Computed values

| Compound | Symmetry | Case | Functional | Remark | Result |
|---|---|---|---|---|---|
| B2 RhAl | Pm-3m | +2% biaxial strain in the (111) plane | r2SCAN | - | density of states within about 0.2 eV of the Fermi level 0.282 states/eV per atom; mean Fermi velocity 5.583 10⁵ m/s; energy relative to the unstrained cell 12.96 meV/atom; mean in-plane stress, positive in tension 7.684 GPa |
| NiTa7 | P4/mmm | - | PBEsol | - | density of states within about 0.2 eV of the Fermi level 0.672 states/eV per atom; shear modulus (Hill average) 77.17 GPa; Young's modulus (Hill average) 206.3 GPa; elastic constant C11 319.3 GPa; elastic constant C12 158.0 GPa; elastic constant C13 164.7 GPa |
| beta-LiAl | - | +0.75% (110) biaxial strain | LDA | - | density of states within about 0.2 eV of the Fermi level 0.200 states/eV per atom; mean Fermi velocity 5.395 10⁵ m/s |
| silver fluoride (AgF) | #194 | +2.4% equibiaxial strain in (0001), other strain components zero | PBEsol | - | density of states within about 0.2 eV of the Fermi level 0.382 states/eV per atom; mean Fermi velocity 1.298 10⁵ m/s; energy relative to the unstrained cell 6.403 meV/atom; mean in-plane stress, positive in tension 2.941 GPa |
| ytterbium ruthenium phosphide (YbRu2P2) | #139 | - | HISS | - | density of states within about 0.2 eV of the Fermi level 0.205 states/eV per atom |
| TaNbAu8 intermetallic | #65 | - | SOGGA | - | density of states within about 0.2 eV of the Fermi level 0.445 states/eV per atom |
| hafnium titanium nitride (HfTi2N) | #65 | - | PBEsol | - | density of states within about 0.2 eV of the Fermi level 0.415 states/eV per atom; mean Fermi velocity 3.725 10⁵ m/s; shear modulus (Hill average) 97.62 GPa; Young's modulus (Hill average) 242.6 GPa; Poisson's ratio (Hill average) 0.243; longitudinal speed of sound in a polycrystal 5.889 km/s |
| In2GeS | #166 | keeping the In2SiS lattice | r2SCAN | - | density of states within about 0.2 eV of the Fermi level 0.375 states/eV per atom; mean Fermi velocity 8.343 10⁵ m/s |
| copper antimonide (Cu2Sb) | #225 | - | WC | - | density of states within about 0.2 eV of the Fermi level 0.368 states/eV per atom; mean Fermi velocity 9.187 10⁵ m/s |
| lanthanum gallium silicide (La2GaSi3) | #25 | keeping the Sr2GaSi3 lattice | r2SCAN | - | density of states within about 0.2 eV of the Fermi level 0.552 states/eV per atom; Drude plasma energy (mean over directions) 4.603 eV; resistivity times mean free path, ρλ (mean over directions) 14.83 10⁻¹⁶ Ω m² |
| Fe2Pt3Mn | C2/m | - | r²SCAN+rVV10 | not the ground state | density of states within about 0.2 eV of the Fermi level 0.598 states/eV per atom; spin polarisation near the Fermi level -48.63 %; largest spin moment on one atom 4.007 μB |
| zirconium titanium silicide (Zr5TiSi4) | #83 | - | LDA | - | density of states within about 0.2 eV of the Fermi level 0.839 states/eV per atom |